According to LAK on r2SCAN geometries, an O atom (bonded to 2 In and 1 Ga; 2.43 Å from the defect) at an O vacancy with one H 2.4 Å away (charge -1; as H on metal; the missing O was bonded to 1 In and 2 Ga; the metals nearest to the vacant site are Ga at 1.3 Å, In at 1.9 Å, Ga at 2.2 Å, Ga at 3.6 Å and In at 3.6 Å) in amorphous In-Ga oxide (In:Ga = 1:1) (remark: such values missed their lab check; a learned potential made the glass; metals trap two of the electrons, and in HSE06 such forms are almost never as stable as charge +1) has a quadrupole coupling C_Q of ¹⁷O of 5.63 MHz.